Calculated properties

Crystal & Space group & System & Functional & Remark & Result \\
\hline
Ge0.625Fe0.375Se2 & I-42d & random alloy & r²SCAN+rVV10 & - & site-averaged size of the atomic-sphere spin moment on iron 3.13 Bohr magnetons \\
Mn$_{0.75}$Fe$_{0.25}$Pt & #123 & statistically disordered mixed crystal & r2SCAN & One of its two starts of the spins gave no result, and may have been far lower, so its energies are only upper limits & site-averaged size of the atomic-sphere spin moment on manganese 4.06 Bohr magnetons; site-averaged size of the atomic-sphere spin moment on iron 3.38 Bohr magnetons; site-averaged size of the atomic-sphere spin moment on platinum 0.41 Bohr magnetons \\
Fe$_{0.25}$Ga$_{0.75}$P & #216 & statistically disordered mixed crystal & r2SCAN & - & site-averaged size of the atomic-sphere spin moment on iron 3.31 Bohr magnetons \\
Gd$_2$Ti$_{1.25}$Sn$_{0.75}$O$_7$ & #227 & statistically disordered mixed crystal & r2SCAN & - & site-averaged size of the atomic-sphere spin moment on gadolinium 6.83 Bohr magnetons \\
Cu$_{0.375}$Zn$_{0.625}$O & #186 & statistically disordered mixed crystal & r2SCAN & - & site-averaged size of the atomic-sphere spin moment on copper 0.64 Bohr magnetons; site-averaged size of the atomic-sphere spin moment on oxygen 0.13 Bohr magnetons \\
Co2Mn0.25Zr0.75Sn & Fm-3m & random alloy & r2SCAN & - & site-averaged size of the atomic-sphere spin moment on cobalt 1.16 Bohr magnetons; site-averaged size of the atomic-sphere spin moment on zirconium 0.18 Bohr magnetons; site-averaged size of the atomic-sphere spin moment on manganese 3.60 Bohr magnetons \\
CoPt0.5Sn0.5F6 & R-3 & random alloy & r²SCAN+U & - & site-averaged size of the atomic-sphere spin moment on cobalt 2.64 Bohr magnetons \\
LaTi0.5Rh0.5O3 & Pnma & random alloy & r²SCAN+U & - & site-averaged size of the atomic-sphere spin moment on rhodium 0.66 Bohr magnetons \\
Fe0.746Pt0.254 & Fm-3m & random alloy & r2SCAN & The cell didn't keep the structure that is given, since it was strained by 25%, so its values are those of a distorted form & site-averaged size of the atomic-sphere spin moment on iron 3.00 Bohr magnetons; site-averaged size of the atomic-sphere spin moment on platinum 0.49 Bohr magnetons \\
Fe$_{0.5}$W$_{0.5}$ & #229 & statistically disordered mixed crystal & r2SCAN & - & site-averaged size of the atomic-sphere spin moment on tungsten 0.11 Bohr magnetons; site-averaged size of the atomic-sphere spin moment on iron 2.58 Bohr magnetons \\
V0.75Fe1.25O3 & R-3c & random alloy & r²SCAN+U & - & site-averaged size of the atomic-sphere spin moment on vanadium 1.41 Bohr magnetons; site-averaged size of the atomic-sphere spin moment on iron 3.87 Bohr magnetons; site-averaged size of the atomic-sphere spin moment on oxygen 0.09 Bohr magnetons \\
Ni2Si0.25Ge0.75O4 & Fd-3m & random alloy & r²SCAN+U & - & site-averaged size of the atomic-sphere spin moment on nickel 1.70 Bohr magnetons; site-averaged size of the atomic-sphere spin moment on oxygen 0.07 Bohr magnetons \\
Cr$_{0.5}$Nb$_{0.5}$B$_2$ & #191 & statistically disordered mixed crystal & r2SCAN & - & site-averaged size of the atomic-sphere spin moment on chromium 2.28 Bohr magnetons; site-averaged size of the atomic-sphere spin moment on niobium 0.06 Bohr magnetons \\
Rh$_{0.508}$Pd$_{0.492}$ & #225 & statistically disordered mixed crystal & r2SCAN & - & site-averaged size of the atomic-sphere spin moment on rhodium 0.64 Bohr magnetons; site-averaged size of the atomic-sphere spin moment on palladium 0.30 Bohr magnetons \\
Ru$_{0.375}$Zr$_{0.625}$O$_2$ & #60 & statistically disordered mixed crystal & r2SCAN & - & site-averaged size of the atomic-sphere spin moment on ruthenium 1.08 Bohr magnetons; site-averaged size of the atomic-sphere spin moment on oxygen 0.05 Bohr magnetons \\
Fe$_3$B$_{0.5}$C$_{0.5}$ & #62 & statistically disordered mixed crystal & r2SCAN & - & site-averaged size of the atomic-sphere spin moment on iron 2.44 Bohr magnetons; site-averaged size of the atomic-sphere spin moment on boron 0.20 Bohr magnetons; site-averaged size of the atomic-sphere spin moment on carbon 0.17 Bohr magnetons \\